First-principles data

monoclinic ZrCu2Ba2S5 (C2/m) by r2SCAN+rVV10 => density 4.95 g/cm³, energy above competing phases -46 meV/atom, cohesive energy 5.11 eV/atom
KMg2BiTe (I4mm) by HSE => calculated least direct gap 1.99 eV
Mg9NiCu8Sn9 (I-4m2), no spin by r²SCAN => formation energy -0.20 eV per atom
cubic PdPbTe (P2_13) by r2SCAN+rVV10 => formation energy -0.39 eV per atom
tetragonal Be2Pd2LaC (I4/mmm) by r²SCAN => net magnetic moment 0.00 μB per atom
trigonal Ca3Bi2 (calcium bismuthide) (P-3m1), temperature: 300 by Boltzmann equation in PET-MAD (on a structure that the potential relaxed and DFT didn't) => mean lattice thermal conductivity at 300 K by the Boltzmann equation in a learned potential 1.90 W/(m K), lattice thermal conductivity in its best direction at 300 K by the Boltzmann equation in a learned potential 2.00 W/(m K), lattice thermal conductivity in its worst direction at 300 K by the Boltzmann equation in a learned potential 1.80 W/(m K), ratio of the best direction's lattice thermal conductivity to the worst's at 300 K by the Boltzmann equation in a learned potential 1.11, mean lattice thermal conductivity with one isotope of each element at 300 K by the Boltzmann equation in a learned potential 1.90 W/(m K), mean width of the phonons, as a share of their frequency, at 300 K by the Boltzmann equation in a learned potential 3.1 %
trigonal Ti2COF (P3m1) by r2SCAN+rVV10, from the optical spectrum => plasma energy of the free electrons 3.37 eV
orthorhombic VSi2 (vanadium disilicide) (Fddd) by r²SCAN => density 4.74 g/cm³, energy above competing phases 25 meV/atom, cohesive energy 5.11 eV/atom, states at Fermi level 0.43 per eV per atom [observed: VSi2 (C40, P6222): density = 4.71 g/cm³ (calculated from X-ray cell)]
orthorhombic Bi2Ba2O5 (Pbam) by r²SCAN => calculated band gap 1.33 eV
cubic RhMgSrH6 (F-43m) by r²SCAN => volume 10.2 Å³ per atom
orthorhombic HgRaTeS (Cmc2_1) by an optimally tuned hybrid (PBE-based, with a spin-orbit correction) => calculated excess of the least direct gap over the band gap, by the optimally tuned hybrid 0.00 eV
trigonal GaYI (P-3m1) by isotropic Eliashberg theory in PBEsol => superconducting temperature by isotropic Eliashberg theory 0.0 K